DFT results

Ba4Si3GeO12 (P1, triclinic); r2SCAN meta-GGA; average electronic part of the relative permittivity: 2.900; orientationally averaged refractive index in the long-wavelength limit: 1.703
SrCaNb2N2O4 (I4mm, tetragonal); DFT-LDA; average electronic part of the relative permittivity: 5.324; orientationally averaged refractive index in the long-wavelength limit: 2.308; birefringence (n_e − n_o): 0.054
Cs2Rb2NaAg3S4 (Fmm2, orthorhombic); r²SCAN+D3(BJ)-ATM; average electronic part of the relative permittivity: 4.578; orientationally averaged refractive index in the long-wavelength limit: 2.140
Na3InI5Cl (P1, triclinic); DFT (PBEsol); average electronic part of the relative permittivity: 4.180; orientationally averaged refractive index in the long-wavelength limit: 2.044
TlO3Cl (R3m, rhombohedral); DFT (PBEsol); average electronic part of the relative permittivity: 3.411; orientationally averaged refractive index in the long-wavelength limit: 1.847; birefringence (n_e − n_o): -0.161
CaBiO2I (Cmcm); DFT (PBEsol); average electronic part of the relative permittivity: 5.392; orientationally averaged refractive index in the long-wavelength limit: 2.322
Ga4Te5S (Cm, monoclinic); DFT (PBEsol) (remark: doubtful); average electronic part of the relative permittivity: 8.298; orientationally averaged refractive index in the long-wavelength limit: 2.881
SrAgSCl (P4/nmm, tetragonal), +2.4% [001] uniaxial strain; DFT (PBEsol) (remark: doubtful); average electronic part of the relative permittivity: 5.913; orientationally averaged refractive index in the long-wavelength limit: 2.432
InAl4Sb5 (I-4m2, tetragonal); DFT (PBEsol) (remark: doubtful); average electronic part of the relative permittivity: 12.80; orientationally averaged refractive index in the long-wavelength limit: 3.578
WN2 (P6422, hexagonal); DFT (PBEsol) (remark: doubtful); average electronic part of the relative permittivity: 10.42; orientationally averaged refractive index in the long-wavelength limit: 3.228
α-Bi2O3 (P21/c, monoclinic); r2SCAN meta-GGA; average electronic part of the relative permittivity: 5.918; orientationally averaged refractive index in the long-wavelength limit: 2.433; vs experiment: refractive index = 2.45 (at 589 nm)
Ca2Zr3O8 (C2/m, monoclinic); r²SCAN+D3(BJ)-ATM; average electronic part of the relative permittivity: 3.727; orientationally averaged refractive index in the long-wavelength limit: 1.931